Calculated properties

r²SCAN gives hexagonal HfFe3B2 [P6/mmm, #191] a spectral position of the reflectivity minimum of 420 nm and a reflectivity at the dip wavelength of 45 %.